Computed values

Task: estimate the r²SCAN result for the tetragonal CuNi<sub>8</sub>(110) surface [I4/mmm, tetragonal] (5.2 Å thin film).
Answer: DOS near E<sub>F</sub> (about ±0.2 eV) 1.189 states/eV per atom, spin polarization near the Fermi level -77.80 % and highest spin moment of any atom 0.863 μ_B